Q: What does HSE06@PBE give for rhombohedral Cd2SSe in R3m?
A: The computed electronic band gap is 1.52 eV.

In the lab, GaS (phase not stated) at ambient pressure shows a band gap of 2.5 eV (indirect, bulk).
Task: estimate the SCAN result for tetragonal GaS (gallium(II) sulfide) in I4/mcm (under 2 GPa).
Answer: computed electronic band gap 0.23 eV

Task: estimate the DFT-PBEsol result for rhombohedral NbGe2Sb in R3m.
Answer: ρ 7.432 g cm⁻³, average nearest-neighbour interatomic distance 2.634 Å, lattice constant a 3.658 Å, c-axis length 20.81 Å and average distance from the Nb site to its 7 nearest neighbors 2.763 Å

Task: estimate the DFT-PBEsol result for AuCu3-type YIn3 in Pm-3m (remark: doubtful).
Answer: average electron speed at the Fermi level 6.402 10⁵ m/s

Task: estimate the Stillinger-Weber (force field) result for trigonal Hg3STe2 in P3m1 (under uniaxial strain of +1.5% in the [0001] direction, other dimensions fixed) (remark: without LO-TO splitting).
Answer: highest-frequency Γ mode without LO–TO splitting 316 cm⁻¹

Q: What does rev-vdW-DF2 give for Mo3VS2Te6 in Pmm2 (-1.5% biaxial strain in the (010) plane) (remark: doubtful)?
A: The DOS within ~0.4 eV of E_F is 0.332 states/eV per atom and the elastic strain energy is 5.043 meV/atom.

Task: estimate the PET-OMat-S+D3(BJ) (machine-learned potential) result for monoclinic SnSSe in C2/m (+2% [010] uniaxial strain).
Answer: V/N 24.5 Å³/atom

Q: What does DFT-PBE give for tetragonal Sr4Al2TaNbO12 in I4/mmm (remark: doubtful)?
A: The electron effective mass m* is 0.43 mₑ.